Computed values

amorphous In-Ga-Zn oxide (In:Ga:Zn = 4:2:3), O atom (bonded to 1 In and 3 Zn; 2.56 Å from the defect) at an O vacancy holding two H (charge 0; as two H on metals; the missing O was bonded to 3 In; nearest metals In at 1.9 Å, In at 2.2 Å, In at 2.3 Å, Zn at 2.9 Å and Zn at 3.2 Å); HSE06 on r2SCAN geometries (remark: such values missed their lab check; a learned potential made the glass); quadrupole coupling C_Q of ¹⁷O: -2.44 MHz
In-Zn-O in the amorphous phase (In:Zn at. ratio 1:3), O atom (bonded to 1 In and 2 Zn; to 1 In and 3 Zn without the defect; 3.18 Å from the defect) at an O vacancy (charge +2; the missing O was bonded to 1 In and 3 Zn; nearest metals Zn at 1.9 Å, In at 2.6 Å, Zn at 2.7 Å, Zn at 2.7 Å and Zn at 3.1 Å); HSE06 on r2SCAN geometries (remark: such values missed their lab check; a learned potential made the glass); quadrupole coupling C_Q of ¹⁷O: -5.06 MHz
a-InGaZnO$_4$ obtained at a quenching rate of 3 K ps⁻¹, O atom (bonded to 1 In, 1 Ga and 2 Zn; to 1 In, 1 Ga and 1 Zn without the defect; 3.87 Å from the defect) at an O vacancy (charge +2; the missing O was bonded to 2 Ga and 2 Zn; nearest metals Ga at 2.1 Å, Zn at 2.2 Å, Zn at 2.3 Å, Ga at 2.3 Å and In at 3.4 Å); HSE06 on r2SCAN geometries (remark: such values missed their lab check; a learned potential made the glass; the sign means little, as η is near 1); quadrupole coupling C_Q of ¹⁷O: -3.12 MHz
In-Ga-O in the amorphous phase (In:Ga at. ratio 2:1), O atom (bonded to 3 In and 1 Ga at 1.83 to 2.60 Å) (the lower in coupling of 2 such), pristine, quenched model 2; r2SCAN with semicore states (remark: such values missed their lab check; a learned potential made the glass); quadrupole coupling C_Q of ¹⁷O: -3.94 MHz
In-Ga-Zn oxide (amorphous, 5:1:3 metal atomic ratio), O atom (bonded to 1 In and 2 Ga; 3.90 Å from the defect) at interstitial H (charge +1; as a hydroxyl; nearest metals Zn at 2.4 Å, In at 2.7 Å, Ga at 2.8 Å, In at 2.8 Å and Zn at 3.0 Å); HSE06 on r2SCAN geometries (remark: such values missed their lab check; a learned potential made the glass); quadrupole coupling C_Q of ¹⁷O: 5.81 MHz
In-Ga-Zn oxide (amorphous, 1:2:1 metal atomic ratio), O atom (bonded to 1 In, 1 Ga and 2 Zn; 3.18 Å from the defect) at interstitial H (charge -1; as a hydroxyl; nearest metals Ga at 2.4 Å, Zn at 2.5 Å, Zn at 2.5 Å, In at 2.6 Å and Ga at 2.8 Å); HSE06 on r2SCAN geometries (remark: such values missed their lab check; a learned potential made the glass; metals trap two of the electrons, and in HSE06 such forms are almost never as stable as charge +1); quadrupole coupling C_Q of ¹⁷O: -1.82 MHz
In-Ga-Zn oxide (amorphous, 1:3:6 metal atomic ratio), O atom (bonded to 1 In and 3 Zn; 3.98 Å from the defect) at interstitial H (charge -1; as a hydroxyl; nearest metals Zn at 2.4 Å, Zn at 2.5 Å, Ga at 2.8 Å, Ga at 2.9 Å and Zn at 2.9 Å); r2SCAN meta-GGA (remark: such values missed their lab check; a learned potential made the glass; it may ionize in a larger cell; metals trap two of the electrons, and in HSE06 such forms are almost never as stable as charge +1); quadrupole coupling C_Q of ¹⁷O: -3.51 MHz; field-gradient asymmetry η: 0.13
In-Ga-Zn oxide (amorphous, 2:1:1 metal atomic ratio), O atom (bonded to 3 In and 1 Ga at 1.93 to 2.26 Å), pristine, quenched model 6; HSE06 on r2SCAN geometries (remark: such values missed their lab check; a learned potential made the glass); quadrupole coupling C_Q of ¹⁷O: 1.73 MHz